Computed values

rhombohedral Al1 Co5 O8 [R-3m] by r²SCAN+U => largest spin moment within a sphere 2.46 μB